Simulation summary

Calculations on MgZnO<sub>2</sub> in P-6m2, no. 187 with DFT (PBEsol) yield an orientationally averaged effective hole mass (harmonic average) of 1.007 m_e. With AM05, we obtain for NaCuRe<sub>2</sub>O<sub>8</sub> in I-4, no. 82 (remark: doubtful) an orientationally averaged effective hole mass (harmonic average) of 5.491 m_e. With DFT (r2SCAN), we obtain for Ti<sub>3</sub>SiO<sub>8</sub> in C2/m, no. 12 (using the Ge<sub>3</sub>SiO<sub>8</sub> cell parameters) an orientationally averaged effective hole mass (harmonic average) of 1.984 m_e. Calculations on KBiGe2O6 in I-42m (on the lattice of KBiHf2O6) with r2SCAN+rVV10 yield an orientationally averaged effective hole mass (harmonic average) of 1.587 m_e. With DFT (PBE), we obtain for HgCd<sub>4</sub>Te<sub>5</sub> in I-4, no. 82 an orientationally averaged effective hole mass (harmonic average) of 0.097 m_e. Calculations on Ga<sub>2</sub>B<sub>2</sub>N<sub>3</sub>As in Pmm2, no. 25 (1 GPa) with r2SCAN+rVV10 yield an orientationally averaged effective hole mass (harmonic average) of 1.262 m_e. Calculations on baddeleyite-type HfO<sub>2</sub> (+0.5% (010) biaxial strain) with DFT (PBEsol) (remark: doubtful) yield an orientationally averaged effective hole mass (harmonic average) of 2.432 m_e. Calculations on Ba2InTaO6 in P4/mmm with DFT (PBE) (remark: doubtful) yield an orientationally averaged effective hole mass (harmonic average) of 0.638 m_e. Calculations on SnGeO<sub>2</sub> in Cmc2<sub>1</sub>, no. 36 with DFT (LDA) yield an orientationally averaged effective hole mass (harmonic average) of 0.893 m_e. With DFT (PBE), we obtain for MgZn<sub>7</sub>O<sub>8</sub> in Pm, no. 6 an orientationally averaged effective hole mass (harmonic average) of 0.545 m_e. Calculations on Y<sub>4</sub>Sc<sub>2</sub>InGaN<sub>8</sub> in Cm, no. 8 (-3.6% biaxial strain parallel to (001), zero out-of-plane strain) with DFT (r2SCAN) yield an orientationally averaged effective hole mass (harmonic average) of 0.672 m_e. Calculations on In2SeS in Pm (-2.4% biaxial strain in the (001) plane) with DFT (LDA) yield an orientationally averaged effective hole mass (harmonic average) of 0.207 m_e. With DFT (r2SCAN), we obtain for In<sub>4</sub>GaScN<sub>6</sub> in Cm, no. 8 (using the In<sub>4</sub>GaAlN<sub>6</sub> cell parameters) an orientationally averaged effective hole mass (harmonic average) of 0.518 m_e. Calculations on Ge<sub>2</sub>SbBiTe<sub>5</sub> in P3m1, no. 156 with rev-vdW-DF2 yield an orientationally averaged effective hole mass (harmonic average) of 0.062 m_e. Calculations on Rb<sub>3</sub>GaP<sub>2</sub> in C2/c, no. 15 with PBE+D3(BJ) yield an orientationally averaged effective hole mass (harmonic average) of 1.817 m_e. Calculations on Li8PbO6 in R-3 with PBE+U (remark: doubtful) yield an orientationally averaged effective hole mass (harmonic average) of 1.645 m_e.